DFT results

compound; space group; system; functional; remark; result
N_O defect in amorphous InGaZnO4 with a low mass density of 4.75 g cm⁻³; -; at an O site originally bonded to Ga at 1.80 Å, Zn at 1.91 Å, Zn at 2.10 Å; r2SCAN meta-GGA; "a learned potential made the glass; not checked against measurements, and a related check on crystals missed; one site in one model"; transition level (+/-) above Ev 0.75 eV
hydroxylated monoclinic HfO2(-111), with 2.3 terminal OH and 2.3 bridging OH per nm²; -; "surface O atom (bonded to H and Hf, and to Zn of the adsorbate; 0.1 Å above the adsorbate-free surface's top heavy atom) beside the adsorbed product of the step O-H* + ZnEt2 → O-ZnEt* + C2H6, coverage 0.76 per nm²"; PBEsol ΔSCF on r2SCAN+rVV10 geometries; "its lab check passed, but had no case like this; the product may have lower forms"; "EB(O 1s) (adsorbate-free surface E_vac = 0, calibrated to one experimental line) 536.42 eV; binding energy offset of the oxygen 1s photoemission peak from the substrate's own peak 1.07 eV"
NiAl; Pm-3m; Pt on Al's site, rich limits set by the pure elements or spontaneous vacancies, ignoring other compounds; PBEsol on r2SCAN geometries; not checked against measurements; "Pt impurity formation energy in the Ni-rich limit, referenced to bulk Pt -0.65 eV; Pt impurity formation energy in the Al-rich limit, referenced to bulk Pt 0.47 eV"
gas-phase dissociation V(NMe2)4 → V(NMe2)3 + NMe2; -; -; ωB97M-V//ωB97X-D3(BJ); not checked against measurements; BDE at 0 K 2.89 eV
Mo(110)/bcc-Ta(110) (coincidence interface, interfacial solute: P); -; substituting on the most compressed Mo site, one solute atom per 0.63 nm², matched at 9:8 surface cells, rotated by 19.5°, Ta strained by 1.1% and 1.1%; r2SCAN meta-GGA; "not checked against measurements; an idealized interface, with no sites tried inside the Ta; an atom of the conductor has entered the other material"; impurity segregation energy with respect to the substitutional position in bulk Mo (negative = attractive) -0.04 eV
isolated neutral S–Kr atom pair; -; lowest electronic state found, relative to the separate atoms; scalar-relativistic PBE0; not checked against measurements; "V(r = 0.2 Å) 10709.8 eV; V(r = 0.25 Å) 6578.6 eV; V(r = 0.3 Å) 4276.3 eV; V(r = 0.35 Å) 2935.1 eV; V(r = 0.4 Å) 2111.9 eV; V(r = 0.45 Å) 1563.6 eV"
bare C54-phase TiSi2(001); -; "C atom (bonded to 3 H and N; one of 6 alike) of intact adsorbed HfCp(NMe2)3, coverage 0.64 per nm²"; r2SCAN ΔSCF on r2SCAN+rVV10 geometries; "not checked against measurements; the thin slab distorts; the surface is metastable, as it has a lower form; partly dissociated, with a bond stretched by over 18%"; initial-state part of the C 1s shift (relative to C bonded to 3 H and N in gaseous HfCp(NMe2)3, after adding the adsorbate-free surface's work function) 0.54 eV
surface reaction CH3CHC_ads → CH2CHC_ads + H_ads on single-crystal Ru(0001); -; -; optB88-vdW//rev-vdW-DF2; not checked against measurements; surface reaction energy ΔE, each adsorbate in its own cell -0.03 eV
reaction Rh(cod)(Cp)* + O* → Rh(cyclo[CH2CH2CHCHCH2CHCHCH])(Cp)* + OH* on Rh(111); -; cod: 1,5-cyclooctadiene; rev-vdW-DF2; DFT didn't follow the whole path; "C-H separation at the saddle point for the dissociating bond 1.50 Å; TS H···O distance (bond formation) 1.13 Å; TS imaginary mode frequency with a frozen slab (absolute value) 836 cm⁻¹; total net Bader charge of the adsorbed species in the TS geometry -0.53 e; zero-point energy correction to the forward activation energy -0.20 eV"
gaseous B(OH2); -; name: aquaboron; ωB97M-V without VV10//ωB97X-D3(BJ); not checked against measurements; isotropic static electronic polarizability 6.13 Å³
Ga dangling bond (two As and one O neighbours) near the interface of Al2O3 on Ga-terminated GaAs(001); -; 0.8 Å into the GaAs from interface 1, the upper cation-terminated (001) face of GaAs against Al2O3, total charge +1, reaction: Ga-H + H in a bond of the channel → bare Ga + H2; r2SCAN + harmonic transition-state theory; "one path at one site in one model; the bonds that change differ from those named; only H's modes are counted; no tunnelling; not checked against measurements"; "kr,H/kr,D at 125 °C 4.3; kr,H/kr,D at 400 °C 2.7"
Si(NH2)3-NHSiF3 + H2O reaction in aqueous solution (Si–N cleavage, silicon nitride cluster model); -; 3 further explicit waters, in pure water, associative path; LC-ωPBE-D3(BJ)/SMD//B3LYP-D4; this method missed its lab check; "ΔG(separated reactants → reactant complex) at 25 °C 14.7 kJ mol⁻¹; Gibbs energy of activation Δ‡G for TS1 measured from the isolated reactants (formation of the Si-O bond, 25 °C) 79.9 kJ mol⁻¹; G(first intermediate, adduct) − G(separated reactants) at 25 °C 71.9 kJ mol⁻¹; free energy of intermediate 2 (an adduct) with respect to the isolated reactants at 25 °C 3.1 kJ mol⁻¹; ΔG(TS3, Si–N cleavage) vs. separated reactants at 25 °C 76.4 kJ mol⁻¹; G_rel of the product complex (25 °C, reference: infinitely separated reactants) -48.0 kJ mol⁻¹"
2H-MoSe2; -; molybdenum-site titanium; HSE06 hybrid DFT; "less sure for a partly filled d or f shell; this method missed its lab check"; "double acceptor level (-/2-) above Ev 0.75 eV; double acceptor level (-/2-) below Ec 0.67 eV"
aq. reaction producing SiH2(OH)2 + GeH(GeH3)3 from H2O + Ge(GeH3)3(SiH2OH); -; undissociated molecules at 1 mol/L in pure water, no explicit solvent; ωB97M-V/C-PCM//B3LYP-D4; checked against only a few measurements; free energy of reaction ΔGr (T = 25 °C) -93.9 kJ mol⁻¹
Mo(NH3)(CO)2* → Mo(NH2)(CO)2* + H* on the Mo/N-terminated β-Mo2N(001) surface; -; -; optB88-vdW//rev-vdW-DF2; "the same calculation in rev-vdW-DF2 missed its lab check; the surface itself rearranges"; Ea from the adsorbed reactant 1.05 eV
Si(001)-(2×1) with SB steps lacking rebonded edge atoms and H passivation away from the reaction site; -; "reaction GeH3* + H* → GeH2* + H2(g) (elimination from an adsorbed fragment; the group's H leaves with the other site's H) at two neighbouring atoms of a step's edge (Si-GeH3 and Si-H), 4.73 nm² cell"; rev-vdW-DF2//r2SCAN+rVV10; not checked against measurements; "activation energy Ea 2.16 eV; reverse reaction barrier measured from an intermediate 0.17 eV"
TaN; P-6m2; WC-type structure, under a constant hydrostatic pressure of 8 GPa, in tension along [2-1-10], other stresses relaxed, stress and strain counted from the hydrostatic state; r2SCAN meta-GGA; -; "strain enthalpy at 1% tensile strain 2.0 meV atom⁻¹; strain enthalpy at 2.5% tensile strain 12.3 meV atom⁻¹; strain enthalpy at 5% tensile strain 47.3 meV atom⁻¹; strain enthalpy at 7.5% tensile strain 101.5 meV atom⁻¹; strain enthalpy at 10% tensile strain 171.3 meV atom⁻¹; strain enthalpy at 12.5% tensile strain 253.6 meV atom⁻¹"
amorphous 1:3:2 indium-gallium-zinc oxide; -; "O atom (bonded to 1 In, 1 Ga and 1 Zn; 3.60 Å from the defect) at interstitial H (charge +1; as a hydroxyl; nearest metals Ga at 2.4 Å, Ga at 2.5 Å, Ga at 2.5 Å, Ga at 2.7 Å and In at 3.2 Å)"; HSE06 on r2SCAN geometries; "such values missed their lab check; a learned potential made the glass"; C_Q(¹⁷O) -5.65 MHz
one Br atom in Mo(111) (substitutional site, top surface layer); -; Br relaxes off the site; rev-vdW-DF2; metastable, as the impurity lies lower away from the site; "Δz of Br from the topmost clean-surface atoms (positive outward) 0.98 Å; deviation of the bromine atom from the regular lattice position 1.84 Å; Br–Mo nearest-neighbour distance 2.74 Å; partial charge on Br from Bader analysis -0.55 e; Δr_max (host atoms) 0.11 Å"
the aqueous reaction H2O2 + Ta(O)(OH)2(OTa(O)(OH)2) → Ta(O)(OH)3 + Ta(O)(OH)2(OOH); -; undissociated molecules at 1 mol/L in pure water, no explicit solvent; ωB97M-V/SMD//B3LYP-D4; checked against only a few measurements; "free energy of reaction ΔGr (T = 25 °C) 22.6 kJ mol⁻¹; electronic reaction energy 31.1 kJ mol⁻¹"
solid Mo(iPr-amd)(C5Me5)(CO)2; -; molecular crystal, space group Pnma, 4 formula units per primitive cell; rev-vdW-DF2; "this method missed its lab check on differences between like compounds; this functional's sublimation energies depend on the pseudopotentials"; "static energy of sublimation ΔE_sub, phonons and molecular vibrations excluded 129.4 kJ mol⁻¹; sublimation enthalpy at 298 K from the static energy with a −2RT correction 124.5 kJ mol⁻¹; cohesive energy of the crystal relative to unrelaxed molecules 132.6 kJ mol⁻¹; ΔE_intra (crystal conformation → relaxed gas-phase conformation) -3.2 kJ mol⁻¹"
clean (0001) facet of α-Al2O3; -; reaction Al* + 3 HCl(g) + 2 NH3(g) → Al vacancy holding 3 H + AlCl3(NH3)2(g) at a top Al atom (originally bonded to 3 O), 1.37 nm² cell; RPBE//r2SCAN+rVV10; not checked against measurements; net reaction energy per atom removed -3.18 eV
Cu2O(100) with 5.6 bridging OH per nm² (a model of copper's native oxide), carrying the product of O-H* + RuO4 → O-RuO3(OH)*; -; reaction RuO3(OH)* + H2 → RuHO2(OH)2*, 1.43 nm² cell, gas at 10 Pa; transition-state theory on optB88-vdW//r2SCAN+rVV10; "not checked against measurements; a spin crossing wasn't calculated; its electronic state is in doubt; the precursor's own reaction is doubtful; the product can fall back, so it assumes a further step that takes 1 s; with estimated vibrations"; "log10 of the net rate per site in s⁻¹ at 150 °C, for this reaction in the absence of competing ones -12.1; log10 of the net rate per site in s⁻¹ at 250 °C, for this reaction in the absence of competing ones -9.8; log10 of the net rate per site in s⁻¹ at 350 °C, for this reaction in the absence of competing ones -9.5; log10 of the net rate per site in s⁻¹ at 450 °C, for this reaction in the absence of competing ones -9.5"
alpha-quartz SiO2; -; copper at an interstitial site, in its lowest form at each charge; DD-r2SCAN; "the supercell may bias an open shell's anisotropy; not checked against measurements"; "lowest principal value of the elastic dipole tensor for q = +2, EF = E_VBM (positive = expansive) -2.3 eV; elastic dipole P_mid (intermediate eigenvalue, positive for outward expansion of the crystal), charge +2, EF = VBM -1.4 eV; elastic dipole tensor, max. principal value (q = +2, EF at VBM, > 0 for expansion) 3.6 eV"